Simulation summary

formula & case & theory & remark & result \\
\hline
dehydrated a-SiO$_{2}$ (1.4 free OH nm⁻², strained and exposed Si) & reaction Si3H8 → SiH2(SiH3)* + SiH3* (opening one of the surface's Si-O bonds), lateral cell area: 1.45 nm² & HSE06-D3(BJ)//r²SCAN+rVV10 & r2SCAN+rVV10 missed its lab check on barriers; one patch of a glass that a learned potential made; the slab has a lower form & barrier height measured from the adsorbed state 1.18 eV; energy of the transition state with respect to the separated reactants 0.43 eV \\
Si(001)-(2×1) with all other surface sites capped by Cl & reaction BH3(g) → BH2* + H* (dissociative adsorption) at the two atoms of one dimer (bare Si and bare Si), 2.36 nm² slab cell & r²SCAN+rVV10 & this method missed its lab check on barriers; a higher saddle may lie on the way; the saddle covers only a later part of the step & barrier height with respect to the start of the path 0.04 eV; E$_{TS}$ − E(separated reactants) -2.27 eV; activation energy for the back reaction 0.06 eV \\